Calculated properties

With PBEsol, we obtain for Pt4AgPdPb2 (C2/m) (on the lattice of Pt4AgPdGe2) a density of states within about 0.2 eV of the Fermi energy of 0.331 states/eV per atom.

Calculations on cubic Ag1 Ni4 Sn1 (#216) with rMS-RPBEl yield a density of states within about 0.2 eV of the Fermi energy of 1.055 states/eV per atom.

Calculations on MnS2 (P-3m1) with LDA+SOC yield a density of states within about 0.2 eV of the Fermi energy of 0.675 states/eV per atom, a maximum spin magnetic moment on a single atom of 2.593 μ_B and a maximum absolute local orbital moment of 0.001 μ_B. Measurements on MnS2 (pyrite, Pa-3) find an ordered moment of 5 μB (for Mn).

Calculations on rhombohedral Ag1 Ni1 Si1 Sr1 (#160) with PBEsol yield a density of states within about 0.2 eV of the Fermi energy of 0.490 states/eV per atom and a mean carrier speed at the Fermi energy of 5.564 10⁵ m/s.

Calculations on orthorhombic Au1 In2 Ni2 Pd1 (#65) with TPSS yield a density of states within about 0.2 eV of the Fermi energy of 0.622 states/eV per atom.

Calculations on rhombohedral Ag2 Ca1 Li2 Sb2 (#166) with HSE06 yield a density of states within about 0.2 eV of the Fermi energy of 0.083 states/eV per atom.

Calculations on rhombohedral As1 Sb1 Y2 (#166) with GAM yield a density of states within about 0.2 eV of the Fermi energy of 0.180 states/eV per atom and a mean carrier speed at the Fermi energy of 6.886 10⁵ m/s.

Calculations on hexagonal Cu1 Ni5 (#187) (biaxial ε∥ = -0.75%, (0001) plane) with LDA yield a density of states within about 0.2 eV of the Fermi energy of 1.607 states/eV per atom, a spin polarization ratio near the Fermi energy of -74.71 %, a maximum spin magnetic moment on a single atom of 0.611 μ_B, a magnetocrystalline anisotropy per atom (positive favours an easy axis over an easy plane) of -0.032 meV per atom, a magnetocrystalline anisotropy energy per unit volume (positive values favor an easy axis) of -0.506 MJ/m³ and an orbital magnetic moment of the most magnetic element of 0.040 μ_B.

With WC, we obtain for orthorhombic Ge1 Pd2 Si1 (#26) a density of states within about 0.2 eV of the Fermi energy of 0.290 states/eV per atom.

Calculations on hexagonal Hf1 N1 (#194) (initial structure: P63/mmc) with SOGGA11 yield a density of states within about 0.2 eV of the Fermi energy of 0.252 states/eV per atom, a G_VRH of 179.0 GPa, a Young's modulus E in the Hill approximation of 441.9 GPa, an elastic stiffness coefficient c11 of 553.2 GPa, an elastic stiffness coefficient c12 of 152.2 GPa and an elastic stiffness coefficient c13 of 120.5 GPa. In experiments on Hf1 N1 (rock salt, Fm-3m), the shear modulus is 174 GPa and the Young's modulus is 498 GPa (orientation average from single-crystal elastic constants).

Calculations on Ti2TaSn (P42/mmc) (+2% biaxial strain in the (001) plane, other dimensions held) with HSE06 yield a density of states within about 0.2 eV of the Fermi energy of 1.291 states/eV per atom, an elastic strain energy of 13.08 meV per atom and a mean in-plane stress (negative in compression) of 5.476 GPa.

With AM05, we obtain for CrB-type NbB (biaxial ε∥ = +2.25%, (001) plane) a density of states within about 0.2 eV of the Fermi energy of 0.268 states/eV per atom and a mean carrier speed at the Fermi energy of 5.570 10⁵ m/s.